Computed values

50% Zr-substituted polar orthorhombic HfO2 (Pca21) with layer-by-layer dopant filling of adjacent cation planes normal to b, stress-free, Hf16Zr16O64 cell, uniform polarization reversal with the polar and spacer layers swapping roles by DFT-LDA (remark: the same calculation in r2SCAN+rVV10 missed its lab check; another path to the same state is lower; real films switch at far lower fields) → theoretical intrinsic coercivity from the steepest slope of the polarization-reversal path, forward 21.6 MV/cm, E_c (intrinsic, max. path slope, backward) 21.8 MV/cm
polar orthorhombic (Pca21) ZrO2 with Nb on 3.12% of the cation sites and N on 1.56% of the anion sites, stress-free, one quasi-random Zr31NbO63N cell, uniform polarization reversal through the tetragonal structure by r²SCAN (remark: the same calculation in r2SCAN+rVV10 missed its lab check; real films switch at far lower fields) → theoretical intrinsic coercivity from the steepest slope of the polarization-reversal path, forward 9.5 MV/cm, E_c (intrinsic, max. path slope, backward) 10.0 MV/cm
Sc- and Ta-codoped o-ZrO2 (Pca2₁), Sc at 6.25% and Ta at 6.25% of the cation sublattice, stress-free, one quasi-random Zr28Sc2Ta2O64 cell, uniform polarization reversal with oxygen crossing the cation planes, through Pbcm by r²SCAN (remark: the same calculation in r2SCAN+rVV10 missed its lab check; real films switch at far lower fields) → theoretical intrinsic coercivity from the steepest slope of the polarization-reversal path, forward 14.7 MV/cm, E_c (intrinsic, max. path slope, backward) 14.7 MV/cm
polar orthorhombic ZrO2 (S.G. 29, Pca21), 1.56% O site vacancies, uncompensated, stress-free, Zr32O63 cell, uniform polarization reversal with the polar and spacer layers swapping roles by GGA-PBEsol (remark: the same calculation in r2SCAN+rVV10 missed its lab check; real films switch at far lower fields) → theoretical intrinsic coercivity from the steepest slope of the polarization-reversal path, forward 11.6 MV/cm, E_c (intrinsic, max. path slope, backward) 9.0 MV/cm
wurtzite AlN containing 41.7 at.% scandium relative to total cations, (0001) film at +1% biaxial strain, one quasi-random Al28Sc20N48 cell, uniform polarization reversal through the layered hexagonal structure by DFT-LDA (remark: the same calculation in r2SCAN+rVV10 missed its lab check; real films switch at far lower fields) → theoretical intrinsic coercivity from the steepest slope of the polarization-reversal path, forward 7.7 MV/cm, E_c (intrinsic, max. path slope, backward) 8.0 MV/cm
Pca2₁ Hf0.5Zr0.5O2 with 6.25% La on cation sites, compensated by vacancies on 1.56% of O sites, (111) film at -1% biaxial strain, one quasi-random Hf15Zr15La2O63 cell, uniform polarization reversal with the polar and spacer layers swapping roles by DFT-LDA (remark: the same calculation in r2SCAN+rVV10 missed its lab check; real films switch at far lower fields) → theoretical intrinsic coercivity from the steepest slope of the polarization-reversal path, forward 7.5 MV/cm, E_c (intrinsic, max. path slope, backward) 4.6 MV/cm
Gd,Ti-codoped polar orthorhombic (Pca2_1) ZrO2 with Gd on 6.25% and Ti on 3.12% of the cation sites and compensating vacancies on 1.56% of the O sites, stress-free, one quasi-random Zr29Gd2TiO63 cell, uniform polarization reversal with oxygen crossing the cation planes, through Pbcm by DFT-LDA (remark: the same calculation in r2SCAN+rVV10 missed its lab check; real films switch at far lower fields) → theoretical intrinsic coercivity from the steepest slope of the polarization-reversal path, forward 14.9 MV/cm, E_c (intrinsic, max. path slope, backward) 15.4 MV/cm
Y- and Ta-codoped o-ZrO2 (Pca2₁), Y at 12.5% and Ta at 12.5% of the cation sublattice, stress-free, one quasi-random Zr24Y4Ta4O64 cell, uniform polarization reversal with oxygen crossing the cation planes, through Pbcm by DFT-LDA (remark: the same calculation in r2SCAN+rVV10 missed its lab check; real films switch at far lower fields) → theoretical intrinsic coercivity from the steepest slope of the polarization-reversal path, forward 15.0 MV/cm, E_c (intrinsic, max. path slope, backward) 16.4 MV/cm
polar orthorhombic ZrO2 with Ce substituting for 6.25% of the cations, stress-free, one quasi-random Zr30Ce2O64 cell, uniform polarization reversal with the polar and spacer layers swapping roles by GGA-PBEsol (remark: the same calculation in r2SCAN+rVV10 missed its lab check; real films switch at far lower fields) → theoretical intrinsic coercivity from the steepest slope of the polarization-reversal path, forward 8.5 MV/cm, E_c (intrinsic, max. path slope, backward) 8.5 MV/cm
polar orthorhombic (Pca21) Hf0.5Zr0.5O2 with Al on 6.25% of the cation sites and Ta on 6.25% of the cation sites, stress-free, one quasi-random Hf14Zr14Al2Ta2O64 cell, uniform polarization reversal with the polar and spacer layers swapping roles by DFT-LDA (remark: the same calculation in r2SCAN+rVV10 missed its lab check; another path to the same state is lower; real films switch at far lower fields) → theoretical intrinsic coercivity from the steepest slope of the polarization-reversal path, forward 16.8 MV/cm, E_c (intrinsic, max. path slope, backward) 14.8 MV/cm
polar orthorhombic (Pca21) Hf0.5Zr0.5O2 with Ge on 3.12% of the cation sites and uncompensated vacancies on 3.12% of the O sites, stress-free, one quasi-random Zr16Hf15GeO62 cell, uniform polarization reversal with oxygen crossing the cation planes, through Pbcm by DFT-LDA (remark: the same calculation in r2SCAN+rVV10 missed its lab check; real films switch at far lower fields) → theoretical intrinsic coercivity from the steepest slope of the polarization-reversal path, forward 13.8 MV/cm, E_c (intrinsic, max. path slope, backward) 14.2 MV/cm
orthorhombic Pca2_1 HfO2 doped with Si on 3.12% of the cation sites, with uncompensated vacancies on 1.56% of the O sites, stress-free, one quasi-random Hf31SiO63 cell, uniform polarization reversal through the tetragonal structure by r2SCAN+rVV10 (remark: this method missed its lab check; real films switch at far lower fields) → theoretical intrinsic coercivity from the steepest slope of the polarization-reversal path, forward 13.6 MV/cm, E_c (intrinsic, max. path slope, backward) 11.4 MV/cm
wurtzite Al0.67Sc0.33N containing 8.33 at.% yttrium relative to total cations, (0001) film at +1% biaxial strain, one quasi-random Al28Sc16Y4N48 cell, uniform polarization reversal through the layered hexagonal structure by GGA-PBEsol (remark: the same calculation in r2SCAN+rVV10 missed its lab check; real films switch at far lower fields) → theoretical intrinsic coercivity from the steepest slope of the polarization-reversal path, forward 14.2 MV/cm, E_c (intrinsic, max. path slope, backward) 14.3 MV/cm
Y,Si-codoped polar orthorhombic (Pca2_1) ZrO2 with Y on 12.5% and Si on 6.25% of the cation sites and compensating vacancies on 3.12% of the O sites, stress-free, one quasi-random Zr26Y4Si2O62 cell, uniform polarization reversal with oxygen crossing the cation planes, through Pbcm by GGA-PBEsol (remark: the same calculation in r2SCAN+rVV10 missed its lab check; real films switch at far lower fields) → theoretical intrinsic coercivity from the steepest slope of the polarization-reversal path, forward 16.9 MV/cm, E_c (intrinsic, max. path slope, backward) 23.3 MV/cm
polar orthorhombic HfO2 with Ti substituting for 6.25% of the cations, (111) film at -3% biaxial strain, one quasi-random Hf30Ti2O64 cell, uniform polarization reversal with the polar and spacer layers swapping roles by DFT-LDA (remark: the same calculation in r2SCAN+rVV10 missed its lab check; real films switch at far lower fields) → theoretical intrinsic coercivity from the steepest slope of the polarization-reversal path, forward 12.4 MV/cm, E_c (intrinsic, max. path slope, backward) 12.4 MV/cm
polar orthorhombic (Pca21) ZrO2 with Gd on 6.25% of the cation sites, Sc on 6.25% of the cation sites and compensating vacancies on 3.12% of the O sites, stress-free, one quasi-random Zr28Gd2Sc2O62 cell, uniform polarization reversal with oxygen crossing the cation planes, through Pbcm by r2SCAN+rVV10 (remark: this method missed its lab check; a more distorted form of the stress-free polar phase is lower; real films switch at far lower fields) → theoretical intrinsic coercivity from the steepest slope of the polarization-reversal path, forward 16.3 MV/cm, E_c (intrinsic, max. path slope, backward) 17.0 MV/cm